{"compound": "Cu2HgGeTe4", "space_group": "I-4, No. 82", "method": "r²SCAN", "bulk modulus B [GPa]": 51}